With LDA, we obtain for a (10-11)-oriented surface of Ti7Cr6 [R-3m] (thickness t = 4.1 Å) a vacuum work function of 3.36 eV. Calculations on a (10-10)-oriented surface of Ta2Co3Si [P6_3/mmc] (thickness t = 12.5 Å) with HSE06 yield a vacuum work function of 4.50 eV. With LDA, we obtain for a 2D sheet of Bi2Te3-type indium sesquitelluride [R-3m] (2L) a vacuum work function of 5.53 eV. Calculations on a (10-10)-oriented surface of Hf2TiAl3 [P6_3/mmc] (thickness t = 9.2 Å) with PBEsol yield a vacuum work function of 4.02 eV. Calculations on a (101) slab of NiCuIn4 (approx. thickness: 7 Å, orientation: {111} (parent cubic basis), substitution: Al for outermost In) with optPBE-vdW yield a vacuum work function of 4.13 eV. Calculations on Mg substituting for Ag in a sheet of Ag2TcBr6 (1 in 8) with r²SCAN+D3(BJ) yield a vacuum work function of 5.92 eV. With PBEsol, we obtain for a (1 1 0)-oriented surface of Ca2PdAu [Fm-3m] (thickness t = 12.5 Å) a vacuum work function of 2.88 eV. With PBEsol, we obtain for the (11-20) surface of Ru2CoNi [P-6m2] (6.5 Å film) a vacuum work function of 4.62 eV. With LDA, we obtain for a (1 0 1)-oriented surface of PtPd2Al [I4/mcm] (thickness t = 4.4 Å) a vacuum work function of 5.43 eV. Calculations on a (10-10)-oriented surface of Ti6PtTe2 [P-62m] (thickness t = 6.2 Å) with r²SCAN+SOC yield a vacuum work function of 3.71 eV. Calculations on a (11-20)-oriented surface of ScPdGa [P-6m2] (thickness t = 13.1 Å) with r²SCAN-L yield a vacuum work function of 4.27 eV. Calculations on a (1 1 0)-oriented surface of ordered Hf0.25Zr0.75N [P4/mmm] (thickness t = 11.4 Å) with mBEEF yield a vacuum work function of 2.22 eV. With HISS, we obtain for a (1 1 0)-oriented surface of La2Rh2Au [Cmmm] (thickness t = 7.6 Å) a vacuum work function of 2.60 eV. Calculations on the (110) surface of LaCoPdSb2 [P4/nmm] (9.0 Å film) with SCAN+rVV10 yield a vacuum work function of 4.20 eV. Calculations on the (110) surface of CrMnIrSi [F-43m] (4.1 Å film) with r2SCAN yield a vacuum work function of 4.33 eV. Calculations on the (110) surface of LiBi [P4/mmm] (7.1 Å film) with r²SCAN+SOC yield a vacuum work function of 4.06 eV.